Dy-211 (BaDy₂CuO₅) | DFT (r2SCAN) | Cu–O nearest-neighbor distance: 1.97 Å | Dy–O nearest-neighbor distance: 2.27 Å | Ba–O nearest-neighbor distance: 2.60 Å
C₂₈H₁₈Eu₂N₄O₁₆S₂ [No. 2] | r2SCAN+rVV10 | H–O nearest-neighbor distance: 0.98 Å | N–H nearest-neighbor distance: 1.03 Å | H–C nearest-neighbor distance: 1.08 Å | C–O nearest-neighbor distance: 1.26 Å | N–C nearest-neighbor distance: 1.32 Å | shortest C–C bond length: 1.37 Å
TlSr(CO3)2 [C2/c] | DFT (r2SCAN) | C–O nearest-neighbor distance: 1.26 Å | Tl–O nearest-neighbor distance: 2.45 Å | Sr–O nearest-neighbor distance: 2.56 Å
CsTl2LaF6 [R3] | DFT (r2SCAN) | La–F nearest-neighbor distance: 2.32 Å | Tl–F nearest-neighbor distance: 2.66 Å | Cs–F nearest-neighbor distance: 2.93 Å
RbMn4O8 [C2/m] | r2SCAN+U | Mn–O nearest-neighbor distance: 1.90 Å | Rb–O nearest-neighbor distance: 2.92 Å
C₉H₄OF₄ [No. 1] | r2SCAN+rVV10 | C–H nearest-neighbor distance: 1.07 Å | shortest C–C bond length: 1.20 Å | C–F nearest-neighbor distance: 1.33 Å | C–O nearest-neighbor distance: 1.35 Å
Eu₃Ir₂H₁₂ [No. 164] | DFT (r2SCAN) | Ir–H nearest-neighbor distance: 1.66 Å | Eu–H nearest-neighbor distance: 2.53 Å
Rb₃Cu₂FeCl₉ [No. 12] | r2SCAN+U | Cu–Cl nearest-neighbor distance: 2.36 Å | Fe–Cl nearest-neighbor distance: 2.36 Å | Rb–Cl nearest-neighbor distance: 3.36 Å
AgBS₄O₁₄ [No. 14] | DFT (r2SCAN) | S–O nearest-neighbor distance: 1.41 Å | B–O nearest-neighbor distance: 1.46 Å | Ag–O nearest-neighbor distance: 2.43 Å
Y₆Zn₂S [No. 14] | DFT (r2SCAN) | Y–S nearest-neighbor distance: 2.71 Å | Y–Zn nearest-neighbor distance: 2.95 Å
La₂PdGe [No. 11] | DFT (r2SCAN) | Pd–Ge nearest-neighbor distance: 2.88 Å | La–Pd nearest-neighbor distance: 3.08 Å
LiZn13 [Fm-3c] | DFT (r2SCAN) | shortest Zn–Zn bond length: 2.52 Å | Li–Zn nearest-neighbor distance: 3.49 Å
Zr₆BP₂ [No. 189] | DFT (r2SCAN) | Zr–B nearest-neighbor distance: 2.52 Å | Zr–P nearest-neighbor distance: 2.77 Å
Na4MnIn3Se8 [R-3m] | DFT (r2SCAN) | Mn–Se nearest-neighbor distance: 2.67 Å | In–Se nearest-neighbor distance: 2.76 Å | Na–Se nearest-neighbor distance: 2.99 Å
C₁₃H₁₅FO₂ [No. 2] | r2SCAN+rVV10 | C–H nearest-neighbor distance: 1.08 Å | C–F nearest-neighbor distance: 1.36 Å | shortest C–C bond length: 1.38 Å | C–O nearest-neighbor distance: 1.40 Å
ordered Ba₀.₅Sr₀.₅Mg [No. 123] | DFT (r2SCAN) | Ba–Mg nearest-neighbor distance: 3.71 Å | Sr–Mg nearest-neighbor distance: 3.71 Å
SrLa₃Co₈P₈ [No. 123] | DFT (r2SCAN) | Co–P nearest-neighbor distance: 2.20 Å | La–P nearest-neighbor distance: 3.14 Å | Sr–P nearest-neighbor distance: 3.20 Å
Y₄AsP₂S [No. 10] | DFT (r2SCAN) | Y–P nearest-neighbor distance: 2.81 Å | Y–As nearest-neighbor distance: 2.87 Å | Y–S nearest-neighbor distance: 2.87 Å
MgHfNi₂ [No. 225] | DFT (r2SCAN) | Hf–Ni nearest-neighbor distance: 2.67 Å | Mg–Ni nearest-neighbor distance: 2.67 Å
BaAtF [No. 129] | r2SCAN+rVV10 | Ba–F nearest-neighbor distance: 2.68 Å | Ba–At nearest-neighbor distance: 3.65 Å
Cu₂NpCl₆ [No. 14] | r2SCAN+rVV10 | Cu–Cl nearest-neighbor distance: 2.24 Å | Np–Cl nearest-neighbor distance: 2.61 Å
Rb2YScSe4 [P2/m] | r2SCAN+rVV10 | Sc–Se nearest-neighbor distance: 2.76 Å | Y–Se nearest-neighbor distance: 2.86 Å | Rb–Se nearest-neighbor distance: 3.35 Å
MgMoSn₄ [No. 140] | DFT (r2SCAN) | Mg–Mo nearest-neighbor distance: 2.80 Å | Mo–Sn nearest-neighbor distance: 2.90 Å
SrAgTe₂Se₄ [No. 121] | r2SCAN+rVV10 | Ag–Se nearest-neighbor distance: 2.66 Å | Te–Se nearest-neighbor distance: 2.75 Å | Sr–Se nearest-neighbor distance: 3.27 Å